Compound, Case, Theory, Remark, Result
"B–N bond cleavage in adsorbed BN, leaving B* and N*, on CoSi2(111) with Si termination", -, r2SCAN+rVV10//rev-vdW-DF2, not checked against measurements; the surface itself rearranges, "surface reaction energy ΔE, each adsorbate in its own cell 1.42 eV"
reaction Ir(acac)* → Ir* + acac* on Al/Ir-terminated IrAl(110), acac: acetylacetonate, r2SCAN+rVV10//rev-vdW-DF2, this method puts whole depositions too far uphill, "surface reaction energy ΔE, each adsorbate in its own cell 0.25 eV"
amorphous Al2O3 with 7.2 OH/nm², "reaction Mo(cht)(CO)3 → Mo(cht)(CO)2* + CO (Mo(cht)(CO)3 = tricarbonyl(cycloheptatriene)molybdenum) at a full inhibitor layer of bis(dimethylamino)dimethylsilane (bound by SiMe2(NMe2)2 + H* → SiC4H12N* + C2H7N; 1.8 per nm²), 1.11 nm² cell", HSE06-D3(BJ)//r2SCAN+rVV10, not checked against measurements; one patch of a glass that a learned potential made; the slab has a lower form, reaction energy from the separated reactants to the separated products 1.69 eV
the reaction CHOH* → HCO* + H* on Al-terminated RuAl(100), -, r2SCAN+rVV10//rev-vdW-DF2, not checked against measurements, "surface reaction energy ΔE, each adsorbate in its own cell -0.49 eV"
reaction Co(CH3CH(CH3)NCHCNCH(CH3)CH3)(iPr-dad)* → Co(iPr-dad)* + CH3CH(CH3)NCHCNCH(CH3)CH3* on Co/Si-terminated CoSi(100), "iPr-dad: 1,4-diisopropyl-1,4-diazabutadiene", r2SCAN+rVV10//rev-vdW-DF2, this method puts whole depositions too far uphill; the energy of spin polarization is rev-vdW-DF2's; the slab's lower magnetic state isn't used, "surface reaction energy ΔE, each adsorbate in its own cell -0.77 eV"
elementary step AlBr3* → AlBr2* + Br* at the Al/Sc-terminated (111) surface of Al3Sc, -, optB88-vdW//rev-vdW-DF2, this method puts whole depositions too far uphill, "surface reaction energy ΔE, each adsorbate in its own cell -0.19 eV"
the reaction Al(N(CH3)2)(Cp)* → Al(Cp)* + N(CH3)2* on Al-terminated θ-CuAl2(001), -, RPBE//rev-vdW-DF2, this method puts whole depositions too far uphill, "surface reaction energy ΔE, each adsorbate in its own cell 0.24 eV"
reaction Ru(EtCp)(dmpd)* + O* → Ru(EtCp)* + CH3C(CH2)CHC(CH2)(CH3)O* on Ru(10-15), "dmpd: 2,4-dimethylpentadienyl", optB88-vdW//rev-vdW-DF2, this method puts whole depositions too far uphill, "surface reaction energy ΔE, each adsorbate in its own cell -0.47 eV"
amorphous SiO2 with 4.1 OH/nm², "reaction MoF6 → MoF5* + F* at a full inhibitor layer of acetylacetone (enol) (bound by Hacac → C5H7O2* + H*; 0.7 per nm²), 1.45 nm² cell", optB88-vdW//r2SCAN+rVV10, "not checked against measurements; a product has no bond to the surface, and might desorb; one patch of a glass that a learned potential made; the slab has a lower form", "reaction energy to the adsorbed products, relative to the separated reactants -1.23 eV"
"hydroxylated monoclinic HfO2(-111), with 2.3 terminal OH and 2.3 bridging OH per nm²", "reaction Hf(NMe2)4 → HfC6H18N3* + C2H6N(H)* (in which the surface's O-H bond parts, with what it took from the surface in brackets; Hf(NMe2)4 = tetrakis(dimethylamido)hafnium), 1.31 nm² cell", rev-vdW-DF2//r2SCAN+rVV10, not checked against measurements, "ΔE_rxn (separated reactants → adsorbed products, surface annealed) -4.21 eV"
elementary step MoF4* + * → MoF3* + F* on Mo3Si(110) with Si termination, -, r2SCAN+rVV10//rev-vdW-DF2, this method puts whole depositions too far uphill; a bond is so stretched that an adsorbate may be little more than its pieces, "surface reaction energy ΔE, each adsorbate in its own cell -0.43 eV"
clean tungsten (110) surface, "reaction [C2H5O]* + Mo(NtBu)2(NMe2)2 → NMe2* + [C2H5O]Mo(NtBu)2(NMe2) (Mo(NtBu)2(NMe2)2 = bis(tert-butylimido)bis(dimethylamido)molybdenum) at a full inhibitor layer of ethanol (bound by EtOH → C2H5O* + ½ H2; 6.7 per nm²), 1.48 nm² cell", rev-vdW-DF2//r2SCAN+rVV10, not checked against measurements; the separated products may be too high, reaction energy from the separated reactants to the separated products 0.98 eV